Simulation summary

[r2SCAN+rVV10] BaZrO3(110) [Pm-3m] on a MgTiO3(10-14) [R-3] substrate: W_sep = 1.89 J m-2, d_min (film–substrate) = 1.82 Å, interface dipole potential = -0.509 eV
[r2SCAN+rVV10] Ta5Si3(101) [I4/mcm] on an Ag(111) [Fm-3m] substrate: W_sep = 2.59 J m-2, d_min (film–substrate) = 2.61 Å, work function difference (Ta5Si3 minus Ag) = -0.320 eV
[r2SCAN+rVV10] DyH2(111) [Fm-3m] on a GaN(110) [F-43m] substrate (remark: this method failed a lab check: work of separation): W_sep = 2.15 J m-2
[r2SCAN+rVV10] Li2CN2(100) [I4/mmm] on a CdSe(10-10) [P6_3mc] substrate: W_sep = 0.315 J m-2, d_min (film–substrate) = 2.38 Å, interface dipole potential = -1.02 eV
[r2SCAN+rVV10] Pm-3m FeNi3(111) on P63/mmc Nb2AlC(0001): W_sep = 5.21 J m-2, d_min (film–substrate) = 2.48 Å, work function difference (FeNi3 minus Nb2AlC) = 0.454 eV
[r2SCAN+rVV10] Nd(0001) [P6_3/mmc] on a BeSiN2(100) [Pna2_1] substrate (remark: this method failed a lab check: work of separation): W_sep = 2.71 J m-2
[r2SCAN+rVV10] NaBr(100) [Fm-3m] on a Mg2NF(001) [I4_1/amd] substrate: W_sep = 0.633 J m-2, d_min (film–substrate) = 2.60 Å, interface dipole potential = 0.0412 eV
[r2SCAN+rVV10] TiN(100) [Fm-3m] on an AlInP2(100) [P-4m2] [zincblende (110)] substrate (remark: this method failed a lab check: work of separation): W_sep = 0.850 J m-2
[r2SCAN+rVV10] P42/n Zr3Ge(100) on P63/mmc CuAlO2(10-10) (remark: this method failed a lab check: work of separation): W_sep = 2.01 J m-2
[r2SCAN+rVV10] NiSi2(110) [Fm-3m] on a Pd3S(001) [Cmcm] substrate: W_sep = 3.00 J m-2, d_min (film–substrate) = 2.38 Å
[r2SCAN+rVV10] P-6m2 TaN(10-10) on P63/m Nb3Se4(10-10): W_sep = 1.41 J m-2, d_min (film–substrate) = 2.05 Å, work function difference (TaN minus Nb3Se4) = 1.92 eV
[r2SCAN+rVV10] Ga2O3(01-12) [R-3c] on a Si(110) [Fd-3m] substrate, fit 2: W_sep = 2.26 J m-2, d_min (film–substrate) = 1.65 Å, interface dipole potential = -1.09 eV